Computed values

orthorhombic PdSe$_2$ (space group Pbca), gap: HSE06, wavelength: 273, period: 110, width: 33, height: 165 by r2SCAN with the gap of HSE06, with independent particles -> optical constant n of the film at a wavelength of 273 nm 1.98, film extinction coefficient at 273 nm 1.78